CaPuO2I (P2_1/m) by r2SCAN+U → abs(m_spin) on Pu (SOC) 4.04 Bohr magnetons
UO2I (Cmcm) by r2SCAN+rVV10 shifted to the HSE06 gap → na(589 nm) 2.27, refractive index along the b axis at 589 nm 2.88, index of refraction along c at a wavelength of 589 nm 2.97